[r2SCAN+rVV10 with HSE06 band edges] Fm-3m HoAs(100) on F-43m HfPdSn(100) (remark: this method failed a lab check: a barrier's change between two metals on one substrate; 4f levels left out): electron barrier height = 0.287 eV, hole barrier height = 0.294 eV